DFT results

At the ωB97X-D3(BJ) level, gaseous ZrMe⁺ (triplet, cation of: methylzirconium) shows a Zr-C distance of 2.120 Å.
At the ωB97X-D3(BJ) level, gaseous Zr(CH2SiMe3)Cl3⁻ (doublet, anion of: trichloro(trimethylsilylmethyl)zirconium) shows a Zr-C distance (center to ligand) of 2.255 Å, a Zr-Cl distance (center to ligand) of 2.440 Å, a smallest C-Zr-Cl angle of 97 degrees, a largest C-Zr-Cl angle of 124 degrees, a smallest Cl-Zr-Cl angle of 103 degrees and a largest Cl-Zr-Cl angle of 132 degrees.
At the ωB97X-D3(BJ) level, gaseous Zr(iPr)(OMe)3⁻ (doublet, anion of: isopropyltrimethoxozirconium) (remark: the ion is at best metastable) shows a Zr-C distance (center to ligand) of 2.315 Å, a shortest Zr-O distance (center to ligand) of 2.000 Å, a longest Zr-O distance (center to ligand) of 2.015 Å, a smallest C-Zr-O angle of 88 degrees, a largest C-Zr-O angle of 129 degrees and a smallest O-Zr-O angle of 97 degrees.
According to ωB97X-D3(BJ), gaseous ZrMeF2 (name: difluoro(methyl)zirconium) has a Zr-C distance of 2.215 Å, a Zr-F distance (center to ligand) of 1.916 Å, a C-Zr-F angle of 116 degrees and a F-Zr-F angle of 124 degrees.